Task: estimate the r²SCAN result for a complex of interstitial F and a C-for-O substitution in alpha-quartz silicon(IV) oxide (charge -1, atom: C with 1 F at 1.46 Å and 2 Si at 1.74 Å, part of the defect).
Answer: ground-state q_Bader(C) -1.45 e